Simulation summary

r2SCANh gives orthorhombic AsMgPSn (space group I2_12_12_1, orthorhombic) a mean atomic volume of 26.1 A^3/atom.

DFT (r2SCAN) predicts that tetragonal NRhSc2 (space group I4mm, tetragonal) has a mean atomic volume of 14.2 A^3/atom.